First-principles data

We ran DFT (PBEsol) on a neutral vacant cesium site (Va_Cs) in Cs2SnBrI5 (I4mm) (36-atom simulation cell, with respect to the elemental phases) and found that its formation enthalpy is 4.18 eV.
We ran DFT (PBEsol) on a neutral single vacancy (Va_Si) in diamond cubic Si (Fd-3m) (32-atom simulation cell, with respect to the elemental phases) and found that its formation enthalpy is 3.72 eV. When Si (Fd-3m) is measured, the vacancy formation energy is 3.95 eV (single crystal, from unified metal diffusion and crystal growth defect data).